Within PBEsol, SrSnS2 in Pm is found to have a Hill-averaged shear modulus GH of 20.25 GPa, an E_VRH of 52.77 GPa, an isotropic Poisson ratio (VRH) of 0.303, a longitudinal sound velocity vl (polycrystalline) of 4.040 km s⁻¹ and a transverse wave speed cT in a polycrystalline solid of 2.147 km s⁻¹.
palladium platinum telluride (PdPt3Te4) in C2/m was studied in HSE06, where its formation energy per atom equals -0.34 eV per atom.
potassium vanadium chloride (KVCl6) in F-43m was studied in r2SCANh, where its calculated electronic band gap equals 1.64 eV.
Within PBEsol, Zr2Au intermetallic in I4/mcm is found to have a density of electronic states g(E) within roughly 0.2 eV on either side of the Fermi level of 1.206 states/eV per atom, a direction-averaged Drude plasma frequency of 3.716 eV, an ωp (basal plane) of 3.462 eV, a Drude plasma energy ħω_p along the c axis of 4.180 eV, an orientation-averaged ρλ product of 10.74 10⁻¹⁶ Ω m² and a ρ0λ within the basal plane of 13.02 10⁻¹⁶ Ω m².
Within optB86b-vdW, calcium cobalt oxide (Ca3CoO6) in C2/m is found to have a calculated electronic band gap of 0.00 eV.
Within r2SCAN, W3MoAl2C2 in P3m1 is found to have a phonon-limited basal-plane resistivity at 300 K of 22.21 μΩ-cm, a ρph(300 K) along c of 54.70 μΩ-cm, an electron-phonon coupling constant λ of 0.561 and a mean free path le of conduction electrons at 300 K of 4.475 nm.
Within OFR2, lanthanum aluminum silicide (La2AlSi2) in Immm is found to have a density of electronic states g(E) within roughly 0.2 eV on either side of the Fermi level of 0.720 states/eV per atom.
Within PET-OMAD-S (machine-learned potential), ordered Ga0.75Al0.25P0.25As0.75 in R3m (remark: without LO-TO splitting) is found to have a highest phonon wavenumber at q = 0 (without LO–TO splitting) of 368 cm⁻¹.
Within PBEsol, gold silver bromide (AuAgBr6) in P312 is found to have a calculated electronic band gap of 0.00 eV.
Zr2AgCu intermetallic in P4/mmm was studied in PBEsol, where its formation energy per atom equals -0.09 eV per atom.
Within r2SCAN+D3(BJ), ZnTlF6 in P-1 is found to have a formation energy per atom of -1.90 eV per atom.
barium lanthanum iridium germanide (BaLaIr2Ge6) in Amm2 was studied in MACE-MPA-0 (machine-learned potential), where its lowest optical-branch frequency at the BZ center (negative for an imaginary mode) equals 67.02 cm⁻¹.
Sc3Zn2Ga intermetallic in P-3m1 (-1.6% isotropic strain within the (0001) plane) was studied in PBEsol, where its density of electronic states g(E) within roughly 0.2 eV on either side of the Fermi level equals 0.788 states/eV per atom, its elastic strain energy equals 6.420 meV/atom and its mean in-plane normal stress in the tension-positive convention equals -3.638 GPa.
Pt3Se4Te2 in P3m1 (under uniaxial strain of +1.6% in the [11-20] direction) was studied in LDA, where its density of electronic states g(E) within roughly 0.2 eV on either side of the Fermi level equals 0.343 states/eV per atom.
potassium gallium tin sulfide (KGaSnS4) in I-4 was studied in TM, where its formation energy per atom equals -0.82 eV per atom.
Cs5CuO2Te in P4/mmm was studied in PBEsol, where its elastic stiffness c33 equals 38.10 GPa, its elastic stiffness c44 equals 4.76 GPa, its isotropic Poisson ratio (VRH) equals 0.339, its longitudinal sound velocity vl (polycrystalline) equals 2.580 km s⁻¹, its transverse wave speed cT in a polycrystalline solid equals 1.275 km s⁻¹ and its θD from the mean sound velocity equals 128.8 K.